Calculated properties

RPBE on rescaled rev-vdW-DF2 geometries run on Si in place of one W atom 3.1 Å below the Si-terminated tetragonal WSi2(112) surface, structural relaxation displaces silicon from the site (remark: the same calculation in rev-vdW-DF2 missed its lab check on pure metals; a host atom moved far off its site) finished: Si_W defect formation energy with chemical potentials from solid Si and solid W = 2.87 eV, ΔE_seg (this site minus the equivalent site at 5.1 Å depth) = -0.61 eV
RPBE on rescaled rev-vdW-DF2 geometries run on Al-terminated NiAl(100) with one Ni atom replaced by Al at a depth of 4.3 Å (remark: the same calculation in rev-vdW-DF2 missed its lab check on pure metals; the clean slab may be magnetic) finished: formation energy of substitutional Al on the Ni site, referenced to solid Al and ferromagnetic solid Ni = 1.64 eV
rev-vdW-DF2 run on Zn in place of one Si atom in the top plane of the Mo/Si-terminated tetragonal MoSi2(110) surface (remark: this method missed its lab check on pure metals) finished: Zn_Si defect formation energy with chemical potentials from solid Zn and solid Si = 0.24 eV, ΔE_seg (this site minus the equivalent site at 4.5 Å depth) = -0.94 eV
r2SCAN+rVV10 on rescaled rev-vdW-DF2 geometries run on Hf in place of one Rh atom 2.2 Å below the stepped Rh(211) surface (remark: the same calculation in rev-vdW-DF2 missed its lab check on pure metals; the slab may have a lower magnetic state) finished: Hf_Rh defect formation energy with chemical potentials from solid Hf and solid Rh = -2.99 eV, ΔE_seg (this site minus the equivalent site at 4.5 Å depth) = -0.61 eV
rev-vdW-DF2 run on S_Si defect 2.6 Å beneath the Si-terminated MnP-type RhSi(011) surface, b < a < c setting (remark: this method missed its lab check on pure metals) finished: substitution energy of S for Si (S referenced to gas-phase H2S minus H2, Si to solid Si) = 1.42 eV
rev-vdW-DF2 run on Ru in place of one N atom 2.4 Å below the N-terminated ε-TaN(10-11) surface, structural relaxation displaces ruthenium from the site (remark: this method missed its lab check on pure metals; metastable, as a structure with a displaced host atom lies over 1 eV lower) finished: substitution energy (Ru taken from solid Ru, N returned to gaseous NH3 minus 3/2 H2) = 6.34 eV, ΔE_seg (this site minus the equivalent site at 4.8 Å depth) = -0.61 eV
RPBE on rescaled rev-vdW-DF2 geometries run on Pt in place of one Mo atom 0.7 Å below the stepped Mo(321) surface (remark: the same calculation in rev-vdW-DF2 missed its lab check on pure metals) finished: Pt_Mo defect formation energy with chemical potentials from solid Pt and solid Mo = -0.73 eV, ΔE_seg (this site minus the equivalent site at 4.0 Å depth) = -1.03 eV
r2SCAN+rVV10 on rescaled rev-vdW-DF2 geometries run on P in place of one Ni atom 1.7 Å below the Ni/Si-terminated NiSi(111) surface, axes b < a < c, P relaxes off the site (remark: the same calculation in rev-vdW-DF2 missed its lab check on pure metals; a host atom moved far off its site; metastable, as the impurity lies over 1 eV lower away from the site) finished: formation energy of substitutional P on the Ni site relative to PH3(g) − 3/2 H2(g) and ferromagnetic Ni(s) = 1.65 eV, ΔE_seg (this site minus the equivalent site at 4.0 Å depth) = -0.95 eV
BEEF-vdW on rescaled rev-vdW-DF2 geometries run on Ti in place of one Cu atom 1.0 Å below the Al-terminated θ-CuAl2(001) surface (remark: the same calculation in rev-vdW-DF2 missed its lab check on pure metals) finished: Ti_Cu defect formation energy with chemical potentials from solid Ti and solid Cu = 0.53 eV, ΔE_seg (this site minus the equivalent site at 3.5 Å depth) = -0.67 eV
BEEF-vdW on rescaled rev-vdW-DF2 geometries run on substitutional Mg at a lattice site 4.6 Å below the stepped Ir(211) surface (remark: the same calculation in rev-vdW-DF2 missed its lab check on pure metals) finished: Mg_Ir defect formation energy with chemical potentials from solid Mg and solid Ir = -0.50 eV
r2SCAN+rVV10 on rescaled rev-vdW-DF2 geometries run on P in place of one Si atom 3.1 Å below the Si-terminated PtSi(011) surface, axes b < a < c (remark: the same calculation in rev-vdW-DF2 missed its lab check on pure metals) finished: ΔE for host + PH3(g) → host with P in place of one Si + 3/2 H2(g) + Si(s) = 1.02 eV, ΔE_seg (this site minus the equivalent site at 5.1 Å depth) = 0.13 eV
RPBE on rescaled rev-vdW-DF2 geometries run on F substituting for one Si atom at a depth of 0.4 Å in Si-terminated TaSi2(10-12), structural relaxation displaces fluorine from the site (remark: the same calculation in rev-vdW-DF2 missed its lab check on pure metals) finished: incorporation energy of F in place of Si (F supplied by gaseous HF minus ½ H2, displaced atom going to crystalline Si) = -0.52 eV, ΔE_seg (this site minus the equivalent site at 4.2 Å depth) = -3.90 eV